* hydroxylated wurtzite ZnO(10-10) with 3.0 terminal OH, 3.0 bridging OH and 3.0 H2O per nm², surface Zn atom (bonded to 3 O, and to S of the adsorbate; 1.4 Å below the adsorbate-free surface's top heavy atom) beside reacted EtSH (split into C2H5S (on Zn) and H2O (with OH from the slab, with no bond to the surface)), at a coverage of 0.75/nm²: PBEsol ΔSCF on r2SCAN+rVV10 geometries (remark: its lab check passed, but had no case like this; its calibration, in a metal, may not carry over; other products may be lower) core-level Zn 2p3/2 binding energy (from the vacuum level of the adsorbate-free surface, calibrated to one measured line) 1025.64 eV